First-principles data

- orthorhombic titanium monosilicide (Pnma), substitutional Ni on the Si site (NiSi): r2SCAN meta-GGA relaxation volume in a 192-site supercell -0.1 Å³, shortest defect–Si distance 2.26 Å, distance of the Ni defect atom from the centre of its site 0.09 Å, Bader charge of the Ni defect atom -1.39 e
- aqueous cleavage of the Si-F bond of Si(OSiH3)3-F (a cluster model of fluorinated SiO2) by OH⁻, 3 additional explicit water molecules, 1 M etchant, associative mechanism: r2SCAN-D4/SMD//B3LYP-D4 (remark: this method missed its lab check) complexation free energy at 25 °C (reactant complex minus separated reactants) 32.4 kJ/mol, free energy ΔG of the reaction intermediate referenced to infinitely separated reactants (adduct, 25 °C) -23.7 kJ/mol, ΔG_TS2 relative to the free reactants (Si-F breaking, T = 25 °C) -16.8 kJ/mol, free energy of the product complex with respect to the isolated reactants at 25 °C -33.7 kJ/mol
- gas-phase reaction GaH2(NiPr2) → GaH2 + NiPr2: a collision-limit estimate on r2SCAN-D4//PBE0-D3(BJ) (remark: not checked against measurements) upper bound on log10(k∞/s⁻¹) at 200 °C -14.7, upper bound on log10(k∞/s⁻¹) at 300 °C -8.8, upper bound on log10(k∞/s⁻¹) at 400 °C -4.7
- Mo(CO)3* on tetragonal MoSi2(110) (Mo/Si termination): rev-vdW-DF2 total net Bader charge summed over the adsorbate atoms -0.82 e, work function shift on adsorption at 1 adsorbate per 1.25 nm² 0.70 eV, highest harmonic vibrational frequency of the adsorbate 1938 1/cm
- InGaZnO4 (P2/m), Si on Ga's site next to a vacancy of Ga, Ga and Zn ordered in rows, charge -2, C1 symmetry, local vibrational mode: the 2nd highest of 4: HSE06 at r2SCAN's lattice (remark: its lab check passed, but had no case like this) vibrational frequency in the harmonic approximation 865 1/cm
- trigonal discandium carbide (P-3m1): RPBE//rev-vdW-DF2 (remark: not checked against measurements) formation energy from the elements -0.43 eV per atom
- amorphous In-Ga-Zn oxide (In:Ga:Zn = 4:1:1), In atom (neighbours O at 2.15, 2.15, 2.20 and 2.48 Å; nearest metal Zn at 2.93 Å; 3.68 Å from the defect) with the most spin in its sphere at an O vacancy holding one H (charge 0; as H on metal; the missing O was bonded to 3 In and 1 Zn; nearest metals Zn at 1.6 Å, In at 2.1 Å, In at 2.2 Å, In at 3.6 Å and In at 3.6 Å): HSE06 on r2SCAN geometries (remark: not checked against measurements; a learned potential made the glass; this method's Ga and In couplings were 30 to 70% too small in two measured radicals; the isotropic part lacks core polarization; this form is never the stable one in HSE06) ¹¹⁵In Fermi contact hyperfine coupling 4863 MHz, smallest-magnitude principal value of the ¹¹⁵In hyperfine tensor 4766 MHz, ¹¹⁵In hyperfine coupling tensor principal component (intermediate in magnitude) 4769 MHz, largest-magnitude principal value of the ¹¹⁵In hyperfine tensor 5055 MHz
- ullmannite nickel antimony sulfide, r²SCAN geometry: PBEsol + Boltzmann transport with a constant relaxation time (remark: the same calculation in r2SCAN missed its lab check on Hall coefficients for a constant mean free path; the mean Hall coefficient's sign depends on the scattering that is assumed; may not be converged) normal Hall coefficient at 295 K (low field, negative for n-type conduction) -8.27 ×10⁻¹⁰ m³/C
- 4H-SiC (P63mc), Au on Si's site, on the hexagonal site of Si, net spin 3 μB at charge 0 and 2 μB at charge -1: HISS generalized coordinate change ΔQ, charge states 0/-1 1.10 amu^½ Å, ΔR_max between charge states 0 and -1 0.06 Å
- CH2C(CH)N adsorbed on the Mo (111) facet: rev-vdW-DF2 total net Bader charge summed over the adsorbate atoms -1.89 e, work function shift on adsorption at 1 adsorbate per 1.2 nm² -0.24 eV, highest harmonic vibrational frequency of the adsorbate 3003 1/cm
- CF3C(O)CCOH adsorbed on Ir(211): optB88-vdW//rev-vdW-DF2 (remark: the same calculation in rev-vdW-DF2 missed its lab check on binding energies) harmonic Gibbs free energy of adsorption at 10 Pa and 200 °C -2.64 eV, harmonic Gibbs free energy of adsorption at 10 Pa and 300 °C -2.32 eV, harmonic Gibbs free energy of adsorption at 10 Pa and 400 °C -1.99 eV
- amorphous HfO2 with 6.7 OH/nm², (cyclopentadienyl)tris(dimethylamido)hafnium adsorbed on a full inhibitor layer of bis(dimethylamino)dimethylsilane (bound by SiMe2(NMe2)2 + H* → SiC4H12N* + C2H7N; 1.7 per nm²), slab cell with a surface area of 1.19 nm²: transition-state theory on r2SCAN+rVV10 (remark: not checked against measurements; one patch of a glass that a learned potential made; with estimated vibrations) Arrhenius desorption activation energy of the intact molecule at 250 °C 0.67 eV, log10(A_des / s⁻¹) for molecular desorption at 250 °C 19.1, log10 of the rate constant for non-dissociative desorption in s⁻¹ at 150 °C 11.1, log10 of the rate constant for non-dissociative desorption in s⁻¹ at 250 °C 12.6
- silicon–fluorine bond hydrolysis in SiH3-F by liquid water, +3 explicit H2O, pure H2O, associative: ωB97M-V/C-PCM//B3LYP-D4 (remark: this method missed its lab check; the change with temperature is unreliable) per-bond log10 TST rate (rate in s⁻¹) in water alone at T = 80 °C 0.9, per-bond log10 TST rate (rate in s⁻¹) in water alone at T = 160 °C 1.8
- bare Si(100), with buckled dimers (p(2×2)), surface Si atom (bonded to 3 Si, and to W of the adsorbate; 0.3 Å below the adsorbate-free surface's top heavy atom) beside reacted WOCl4 (split into Cl2OW (on Si) and 2 × Cl (on Si)), coverage 0.85 per nm²: HSE06 ΔSCF on r2SCAN+rVV10 geometries (remark: its lab check passed, but had no case like this; other products may be lower) BE(Si 2p3/2) relative to E_vac of the surface prior to adsorption (single-line experimental calibration) 104.44 eV, ΔBE(Si 2p3/2) vs. the substrate peak 0.15 eV
- film of HfO2 on nitrided-SiO2/Si(001), N atom (bonded to 2 Si at 1.67 to 1.74 Å and 1 Hf at 2.22 Å; 0.1 Å into the amorphous HfO2 from the SiO2/HfO2 interface nearest the channel's lower face) in a stack: HSE06 ΔSCF (remark: atoms' shifts narrowly missed their lab check; one small model of the interface) N 1s peak position in binding energy (zero at the Si VBM, one-point experimental calibration) 396.61 eV
- bixbyite indium(III) oxide, substitutional Y on the In site (YIn), charge +1, spin 1/2, on the In site with 6 O at a mean 2.19 Å, about C2 symmetry, nucleus: O with 3 In at 2.15 to 2.26 Å, with the most spin, mean of 2 alike: r2SCAN on HSE06 geometries (remark: in a test radical the isotropic part was over 25% off the all-electron value) ¹⁷O isotropic hyperfine coupling constant -60.6 MHz, anisotropic part b of the ¹⁷O hyperfine interaction (A∥ = a_iso + 2b) -66.1 MHz
- an O vacancy in amorphous In-Ga-Zn oxide (In:Ga:Zn = 3:1:1), 168-atom sample no. 8, Fermi level at the conduction band minimum, against ½O2: HSE06 (relaxed in HSE06) (remark: a learned potential made the glass; not checked against measurements) formation energy at the most stable site in charge state +2 1.23 eV, formation energy at the most stable site in charge state 0 2.53 eV
- clean (110) surface of tungsten, Si atom (bonded to 3 C and Cl) of intact adsorbed SiMe3Cl, θ = 0.88 nm⁻²: RPBE ΔSCF on r2SCAN+rVV10 geometries (remark: not checked against measurements; at best metastable, as a reacted form is lower; a charge-transfer final state, so the main line may lie higher) Si 2p3/2 XPS chemical shift vs. Si bonded to 3 C and Cl in TMCS vapor with the work function of the adsorbate-free surface added -0.79 eV
- one Ni atom on free-standing pristine graphene, at 2% biaxial tension: HSE06+rVV10 on r2SCAN+rVV10 geometries (remark: not checked against measurements) cross-layer diffusion barrier starting at the landing site 7.23 eV
- α-aluminum oxide (R-3c), substitutional Mo on the Al site (MoAl), charge state +3, free-carrier scattering neglected, defect concentration 1 × 10²⁰ cm⁻³, directionally averaged: PBEsol (partly with r2SCAN force constants) + T-matrix and Boltzmann transport (remark: the same calculation in r2SCAN missed its lab check on dopants that give free carriers; the defect's scattering is probably a little low; may not be converged in the phonon mesh) lattice thermal conductivity (LTC) at T = 200 K 38.0 W/(m·K), lattice thermal conductivity (LTC) at T = 400 K 18.7 W/(m·K), lattice thermal conductivity (LTC) at T = 600 K 13.1 W/(m·K)
- amorphous SiO2 with 4.1 OH/nm², reaction [C4H9O3P]H* + HfCl4 → [C4H9O3P]HfCl3* + HCl at a full inhibitor layer of butylphosphonic acid (bound by BuPO3H2 + OH* → PC4H10O3* + H2O; 3.4 per nm²), slab cell with a surface area of 1.45 nm²: rev-vdW-DF2//r2SCAN+rVV10 (remark: not checked against measurements; a chelated product may be lower; one patch of a glass that a learned potential made; the separated products may be too high; the slab has a lower form) reaction energy from the separated reactants to the separated products -0.63 eV
- gas-phase dissociative electron attachment e⁻ + Nb(vinyl)Cl4 → Nb(vinyl)Cl3 + Cl⁻: r2SCAN-D4//ωB97X-D3(BJ) (remark: not checked against measurements) 0 K thermochemical threshold energy -0.25 eV
- hexagonal aluminum nitride (P6_3mc), deformation-type intrinsic stacking fault (I2) on (0001), supercell of reduced length: PBEsol on r2SCAN geometries (remark: the same calculation in r2SCAN missed its lab check on alloys) planar fault energy 190 mJ/m²
- [RuOF4(OH)]⁻ dissolved in water, octahedral structure, 2S + 1 = 1: ωB97M-V/SMD//B3LYP-D4 with no outer waters Ru IAO atomic charge 2.04 e, average F ligand charge (IAO) -0.62 e, intrinsic atomic orbital (IAO) charge of the hydroxo ligand -0.31 e, IAO atomic charge of the oxido ligand -0.26 e, partial charge on the most positive H atom from intrinsic atomic orbital analysis 0.413 e